Calculations on KOsOCl4 (C2/m) with r2SCAN+rVV10 shifted to the HSE06 gap yield a refractive index n for 589 nm light polarised nearly normal to the b–c plane of 2.15, a principal refractive index at 589 nm (axis inclined 7° to c) of 2.31 and a n (E ∥ b, λ = 589 nm) of 5.73. Calculations on MgInGaTe4 (I-4) with r2SCAN+rVV10 yield a volume of 33.3 Å³ per atom. With r2SCAN, we obtain for La2Au3Al4Sn (P-4m2) a shear modulus of 41.8 GPa, a modulus of elasticity in tension of 110 GPa, a Poisson's ratio σ of 0.31, a volumetric mass density of 8.51 g cm⁻³, an incompressibility K of 95.7 GPa and an AU of 0.17. Calculations on PaNp2S6 (Immm) with r2SCAN yield a modulus of the Np atomic spin moment with SO coupling of 3.16 Bohr magnetons and a total spin moment (SOC included) of 6.71 μB per formula unit. Calculations on Ni2B (P-1) with r2SCAN yield an ε1 at 633 nm of -2.5 and an imaginary part of the relative permittivity at 633 nm of 19. With r2SCAN+rVV10, we obtain for C11H20N2O (P21) a mean net atomic charge of C from Bader analysis of 0.31 e, a mean net atomic charge of H from Bader analysis of 0.01 e, a mean net atomic charge of O from Bader analysis of -1.25 e and a mean net atomic charge of N from Bader analysis of -1.21 e. Calculations on La2Sc3Ga4 (P2_1/c) with r2SCAN yield a ΔHf of -0.67 eV per atom. With r2SCAN, we obtain for IrPt4Zn5 (P4/mmm) (remark: metallic, and in good metals electrons carry most of the heat) a Pugh's ratio B/G of 3.02, a compressional wave velocity of 4.36 km s⁻¹, a S-wave velocity VS of 2.09 km s⁻¹, an average sound speed v_avg of 2.35 km s⁻¹, a Debye temperature TD of 290 K and a lower limit of lattice thermal conductivity of 0.82 W m⁻¹ K⁻¹.